Simulation summary

Compound & Method & Remark & Segregation energy relative to the most stable site in bulk Al (negative = favourable) [eV] \\
\hline
titanium diffusion along the Σ=5 (001) twist boundary of face-centred cubic Al & r²SCAN & this method missed its lab check & -0.26 \\